compound, space group, theory, remark, "energy of mixing ΔE_mix (reference states: InSbSe and InSbS, both in space group Pm) [meV atom⁻¹]"
In4Sb4SeS3, Cm, OFR2, doubtful: it includes the strain energy of another functional's geometry, 0.207
monoclinic In2 S1 Sb2 Se1, Pm, TPSSh, doubtful: it includes the strain energy of another functional's geometry, -1.865